DFT results

| Crystal | Symmetry | Theory | Result |
|---|---|---|---|
| K2MgPuS4 | P2/m, monoclinic | HSE | computed band gap 1.66 eV |
| α-Al2O3 | - | r²SCAN | mean Bader charge (Al) 2.59 e; mean Bader charge (O) -1.73 e |